Calculated properties

monoclinic Ga2O3, vacancy-hydrogen pair (Va(O)–H(i)), 3-coordinate O site, mean O–Ga bond length 1.91 Å, spin-only moments 0 μB (charge +3) and 1 μB (charge +2), charge +3 in a higher-lying local minimum by HSE06 (remark: it has rearranged away from the named sites; one charge is never the lowest (negative U); the pair isn't bound at some charges; such energies were too low in their lab check) → vertical photoionization energy for electron emission from charge state +2 3.75 eV
InGaZnO4 in P2/m, manganese substitutional on gallium, ordered cations, spin moment of 4 μB in the 0 charge state and 5 μB in the -1 charge state by HSE06 (remark: such energies were too low in their lab check) → vertical photoionization energy for electron emission from charge state -1 1.58 eV, vertical emission energy for radiative hole capture at charge state -1 1.44 eV